{"formula": "Pt₃Ni₄ intermetallic", "sg": "Immm, #71", "case": "(010)-oriented surface, 5.4 Å thick", "xc": "DFT-PBEsol", "magnetic moment [μB/atom]": 0.62}
{"formula": "La₂ScGe₂ (lanthanum scandium germanide)", "case": "(100)-cut slab, ≈8-Å-thick layer, indices in the ordered crystal's lattice basis", "xc": "optB88-vdW", "calculated band gap [eV]": 0.00}
{"formula": "MgLaCu intermetallic", "sg": "P6̄2m, #189", "xc": "r²SCAN+SOC", "D(E) averaged from about 0.4 eV below to about 0.4 eV above EF [states/eV per atom]": 0.818}
{"formula": "Ta5Ru3", "sg": "P4/mmm", "xc": "BEEF-vdW", "D(E) averaged from about 0.4 eV below to about 0.4 eV above EF [states/eV per atom]": 1.021}
{"formula": "AgBF5", "sg": "P4/n", "case": "O substituting for F (2-fold site), 2.5% O", "xc": "DFT-HSE06", "D(E) averaged from about 0.4 eV below to about 0.4 eV above EF [states/eV per atom]": 0.163}
{"formula": "dicalcium silicate", "sg": "C2/c, #15", "case": "(001)-oriented surface, 8.9 Å thick", "xc": "HISS", "remark": "doubtful: it includes the strain energy of another functional's geometry", "surface energy γ [J/m2]": 0.77}
{"formula": "Y2Zr2O7", "sg": "C2/m", "xc": "DFT-HSE06", "average volume per atom [Å³ per atom]": 16.3}
{"formula": "MgZnHf₄O₁₀ (magnesium zinc hafnium oxide)", "sg": "Amm2, #38", "xc": "DFT-r2SCAN", "remark": "doubtful", "hole effective mass (harmonic mean over directions) [m0]": 1.135}
{"formula": "TiAg₄ intermetallic", "sg": "I4/m, #87", "case": "(100)-oriented surface, 6.4 Å thick", "xc": "DFT-PBEsol", "surface energy γ [J/m2]": 1.81}
{"formula": "Ta₂PtPd₄ intermetallic", "sg": "C2/m, #12", "xc": "DFT-r2SCAN", "average volume per atom [Å³ per atom]": 15.5}
{"formula": "KYSiS4", "sg": "P21", "case": "Zr substituting for Y, 1 in 4", "xc": "DFT-PBEsol", "net spin magnetic moment per cell [μ_B]": 1, "largest atomic spin magnetic moment [μ_B]": 0.486}
{"formula": "AuHf₄GeN₂", "sg": "P6̄m2, #187", "xc": "MACE-MPA-0 (machine-learned potential)", "elastic tensor component C44 [GPa]": 67.37, "Poisson's ratio from the Hill-averaged bulk and shear moduli": 0.329, "longitudinal acoustic velocity (polycrystalline average) [km s⁻¹]": 4.100, "polycrystalline shear wave velocity [km s⁻¹]": 2.068, "Debye characteristic temperature from elastic data [K]": 276.5}
{"formula": "Ga4P3As", "sg": "Cc", "xc": "DFT-r2SCAN", "a-axis length [angstrom]": 7.758, "lattice parameter b [angstrom]": 13.44, "c [angstrom]": 7.480}
{"formula": "Al2O3", "sg": "Pbcn", "case": "As substituting for Al, 1 in 16", "xc": "DFT-r2SCAN", "substitutional energy [eV]": 7.20}
{"formula": "SrCaSi (strontium calcium silicide)", "sg": "P31m, #157", "case": "Si-site Zn (Zn_{Si}) (next to 6 Ca and 3 Sr), substituted fraction x = 1/9", "xc": "DFT-HSE06", "net spin magnetic moment per cell [μ_B]": 4, "largest atomic spin magnetic moment [μ_B]": 0.163}
{"formula": "Cd₃Pb₄SeTe₆", "sg": "P1̄, #2", "case": "Cd-site Na (Na_{Cd}) (site 2 of 2), substituted fraction x = 1/6", "xc": "DFT-PBEsol", "substitutional energy [eV]": -0.61}
{"formula": "HfPtPd2", "sg": "I4/mmm", "case": "(100) surface, 4.0 Å film", "xc": "DFT-PBEsol", "surface energy γ [J/m2]": 2.21}
{"formula": "W₂Fe₃Si (tungsten iron silicide)", "sg": "P6₃/mmc, #194", "case": "W-site Hf (Hf_{W}), Hf doping level: 25%", "xc": "HSEsol", "D(E) averaged from about 0.4 eV below to about 0.4 eV above EF [states/eV per atom]": 0.402, "spin polarization near the Fermi level [%]": 40.94, "net spin magnetic moment per cell [μ_B]": 14.31, "largest atomic spin magnetic moment [μ_B]": 2.690}
{"formula": "V4NiGa", "sg": "Cmmm", "case": "(010) surface, 12.4 Å film", "xc": "DFT-PBEsol", "workfunction [eV]": 5.26}
{"formula": "Sr₂ZnAl₃ intermetallic", "sg": "Cm, #8", "case": "(010)-oriented surface, 4.7 Å thick", "xc": "PET-OMat-S (machine-learned potential)", "surface energy γ [J/m2]": 0.69}
{"formula": "CaZnPtGe₂ (calcium zinc platinum germanide)", "sg": "I4̄m2, #119", "case": "(100)-oriented surface, 4.2 Å thick", "xc": "DFT-r2SCAN", "surface energy γ [J/m2]": 0.87}
{"formula": "Ag2Cu4Al", "sg": "R3m", "xc": "PET-OMat-S (machine-learned potential)", "B0 [GPa]": 113}
{"formula": "Au₂Ag₃ intermetallic", "sg": "Fdd2, #43", "xc": "EAM (force field)", "remark": "without LO-TO splitting", "highest Γ-point phonon frequency [cm⁻¹]": 174}
{"formula": "Ga₈TeSe₃S₄", "sg": "Cm, #8", "xc": "r²SCAN+D3(BJ)", "a-axis length [angstrom]": 32.79, "lattice parameter b [angstrom]": 3.713, "c [angstrom]": 6.406, "angle between the a and c axes of the conventional cell [deg]": 101.2}
{"formula": "LaY₃PtCu₃ intermetallic", "sg": "Pmm2, #25", "xc": "MACE-MPA-0 (machine-learned potential)", "B0 [GPa]": 62}
{"formula": "L12 FeNi₃", "case": "Ni-site Ge (Ge_{Ni}), substituted fraction x = 1/24", "xc": "r²SCAN+rVV10", "remark": "doubtful: it includes the strain energy of another functional's geometry", "substitutional energy [eV]": 0.16}
{"formula": "Sn₅GeSi₂C₄", "sg": "P1, #1", "xc": "DFT-r2SCAN", "mean nearest-neighbour (NN) separation for tin [angstrom]": 2.280}
{"formula": "AgNi₃PdSn intermetallic", "sg": "R3m, #160", "xc": "DFT-r2SCAN", "calculated band gap [eV]": 0.00}
{"formula": "silver orthosilicate", "sg": "P4₂/n, #86", "case": "(001)-oriented surface, 4.6 Å thick", "xc": "HSE12s", "electron affinity [eV]": 4.98}
{"formula": "neptunium diboride", "sg": "P6/mmm, #191", "xc": "PBEsol+SOC", "D(E) averaged from about 0.4 eV below to about 0.4 eV above EF [states/eV per atom]": 1.037, "largest atomic spin magnetic moment [μ_B]": 1.337, "maximum on-site orbital magnetic moment (absolute value) [μ_B]": 0.763}
{"formula": "AuRhO₂ (gold rhodium oxide)", "sg": "P6₃/mmc, #194", "case": "(101̄0)-oriented surface, 10.6 Å thick", "xc": "r²SCAN+D3(BJ)", "electron affinity [eV]": 4.84}
{"formula": "WCl3Br", "sg": "Immm", "xc": "B3PW91", "remark": "doubtful", "calculated maximum gap around the Fermi energy [eV]": 1.480}